At the DFT-r2SCAN level, SrMg2ZnGe (I4mm) shows a ratio of absorption cross-section to particle volume for a small sphere suspended in water at wavelengths of 400 to 700 nm of 17 μm²/μm³ and a ratio of absorption cross-section to particle volume for a small sphere suspended in water at wavelengths of 700 to 1350 nm of 5.9 μm²/μm³.
According to DFT-r2SCAN, Al4Ir2La3 (C2/m, monoclinic) has a ratio of absorption cross-section to particle volume for a small sphere suspended in water at wavelengths of 400 to 700 nm of 17 μm²/μm³ and a ratio of absorption cross-section to particle volume for a small sphere suspended in water at wavelengths of 700 to 1350 nm of 4.9 μm²/μm³.
At the DFT-r2SCAN level, V2MnRh3 (Cmmm) shows a ratio of absorption cross-section to particle volume for a small sphere suspended in water at wavelengths of 400 to 700 nm of 8.0 μm²/μm³ and a ratio of absorption cross-section to particle volume for a small sphere suspended in water at wavelengths of 700 to 1350 nm of 3.0 μm²/μm³.
At the DFT-r2SCAN level, Fe3SiTi2 (P6_3/mmc, hexagonal) shows a ratio of absorption cross-section to particle volume for a small sphere suspended in water at wavelengths of 400 to 700 nm of 12 μm²/μm³ and a ratio of absorption cross-section to particle volume for a small sphere suspended in water at wavelengths of 700 to 1350 nm of 3.7 μm²/μm³.